Simulation summary

[PBEsol on rescaled r2SCAN geometries] tantalum metal in Im3̄m, free-standing 1.87 nm thick (110) film, conduction along [11̄1̄] at 300 K, 8 atomic planes thick (remark: not checked against measurements): Sharvin conductance per width G_Sh/W at a Fermi-level offset of -0.2 eV = 36.0 G₀/nm, Sharvin conductance per width G_Sh/W at a Fermi-level offset of -0.1 eV = 34.7 G₀/nm, Sharvin conductance per width G_Sh/W at a Fermi-level offset of +0.1 eV = 32.4 G₀/nm, Sharvin conductance per width G_Sh/W at a Fermi-level offset of +0.2 eV = 30.8 G₀/nm
[r2SCAN with HSE06 band edges] cubic SrTiO3 in Pm-3m, interstitial Mo (remark: a lower state may be missing; less sure for a partly filled d or f shell; the host's gap is unsure): transition level ε(5+/4+) measured from the VBM = 2.24 eV, transition level ε(5+/4+) measured down from the CBM = 1.09 eV, transition level ε(4+/2+) measured from the VBM = 2.52 eV, transition level ε(4+/2+) measured down from the CBM = 0.81 eV, transition level ε(2+/+) measured from the VBM = 2.69 eV, transition level ε(2+/+) measured down from the CBM = 0.64 eV
[RPBE on rescaled r2SCAN geometries] CoSi2 in Fm-3m, free-standing 1.23 nm thick (111) film, 12 atomic layers, both faces Si-terminated and cut 0.77 Å above the next Co layer, with 8.2 F atoms/nm² adsorbed in an ordered layer on the top face, 300 K, current along [10-1] (remark: not checked against measurements): ballistic-limit G/W = 10.9 G₀/nm, Sharvin conductance per unit area = 0.679 ×10¹⁵ S/m², ballistic conductance per area normalized to the bulk value = 0.868, σ/σ_bulk (same constant τ) = 0.690, fraction of the adsorbate-free film's ballistic conductance along the same lattice direction = 0.813
[optB88-vdW//rev-vdW-DF2] the reaction Al(C2H5)(Cp)* → Al(Cp)* + C2H5* on Al-terminated Al3Ti(110) (remark: this method puts whole depositions too far uphill): ΔE of reaction with adsorbates at infinite separation = 0.02 eV
[HSE06 + Boltzmann transport with a constant mean free path] La₂Au in Pnma, r2SCAN-optimized geometry with lattice parameters b < a < c (remark: the same calculation in r2SCAN missed its lab check; so anisotropic that a polycrystal's value can lie far from the mean): apparent charge-carrier density from the modulus of the mean Hall constant at 295 K = 2.18 ×10²² cm⁻³, Hall-effect mobility at 295 K per nm of carrier mean free path = 1.37 cm²/Vs
[r²SCAN] 4H-silicon carbide, complex of a boron dopant on a carbon site and a chlorine dopant on a carbon site (B_C–Cl_C), 4H polytype, charge +2, Cs symmetry, local vibrational mode: the only one, mainly a stretch of Si-B (remark: may lie within the host's longitudinal optical band): harmonic vibrational frequency = 991 cm-1, harmonic LVM frequency for ¹⁰B instead of ¹¹B at the defect B site = 1023 cm-1, harmonic LVM frequency ω with one ³⁰Si instead of ²⁸Si at a distance of 1.85 Å from the defect B atom = 987 cm-1
[rev-vdW-DF2] reaction Al(CH3)(Cp)* → Al(Cp)* + CH3* on Al/Sc-terminated Al3Sc(111): transition-state Al–C bond length for the bond being broken = 2.44 Å, imaginary frequency of the transition state (magnitude, rigid slab) = 153 cm-1, net QTAIM charge on the adsorbate in the transition state = -0.80 e, zero-point vibrational energy correction to the forward reaction barrier = -0.01 eV
[transition-state theory on ωB97M-V//r2SCAN+rVV10] SiOCH, modeled as methylated amorphous SiO₂ with 2.8 Si-CH₃ and 1.4 OH per nm², reaction O-H* + Ru(EtCp)2 → O-Ru(EtCp)* + EtCpH (Ru(EtCp)2 = bis(ethylcyclopentadienyl)ruthenium) at a full inhibitor layer of hexamethyldisilazane (bound by SiMe3(NHSiMe3) + H* → SiC3H9* + SiC3H11N; 0.7 per nm²), surface cell area 1.45 nm², p = 10 Pa (remark: not checked against measurements; one patch of a glass that a learned potential made; the slab may have a lower form; with estimated vibrations): k_B T² d ln k/dT for the reaction from the adsorbed state at 250 °C = 2.64 eV, log k (base 10, k in s⁻¹) for the surface reaction from the adsorbed state at 250 °C = -12.3, log k_b (base 10, backward reaction, s⁻¹) at 250 °C = 6.4, Arrhenius desorption energy E_des of the gaseous product, T = 250 °C = 1.37 eV, log10 k_des (k_des in s⁻¹) for the gaseous product at 250 °C = 6.1, log10 γ (γ = reaction probability per collision) at 250 °C = -24.1
[RPBE ΔSCF on r2SCAN+rVV10 geometries] Ru(0001), with a quarter layer of O in hcp hollows (2×2), C atom (in C9H15Pt; bonded to H, 2 C and Pt; one of 4 alike) of the adsorbed product of the step Pt(MeCp)Me3 → C9H15Pt* + H* (Pt(MeCp)Me3 dissociates at a C-H bond of the ring's methyl), coverage 0.99 per nm² (remark: its lab check passed, but had no case like this; the product may have lower forms): C 1s binding energy (referenced to the Fermi level, calibrated to one measured line) = 284.57 eV
[r2SCAN+rVV10] free-standing HfO₂ slab (parent phase: tetragonal P42/nmc, orientation: (001), cation layers: 6), indexing cell: 3.6 × 3.6 × 5.2 Å, in-plane lattice: relaxed, reference area: as cut, surfaces: bare (remark: not checked against measurements; the film left that phase as it relaxed, and what it became depends on the search): cation layer 1 effective coordination number (layers numbered from the surface, mean of top and bottom) = 5.2, cation layer 2 effective coordination number (layers numbered from the surface, mean of top and bottom) = 6.3, cation layer 3 effective coordination number (layers numbered from the surface, mean of top and bottom) = 6.7
[B3LYP-D4/C-PCM] fifth transition state in the aqueous cleavage of the Si-N bond of Si(NH2)3-N(SiH3)2 (a cluster model of silicon nitride) by H3PO4, 3 further explicit waters, etchant at 1 mol/L, associative path; at this point: 2 H transfers: Si–N(leaving group) distance = 1.957 Å, modulus of the imaginary frequency ω_i = 382 cm-1
[r²SCAN] SiGe (F-43m) with Sb on 1.56% of the Ge sites (3.7×10²⁰ cm⁻³), ordered alloy, periodic array of neutral dopants, at the undoped r2SCAN lattice (remark: not checked against measurements): (E_F − E_CBM)_SOC − (E_F − E_CBM)_noSOC for the rigid-band pristine host with the same number of electrons = 0.000 eV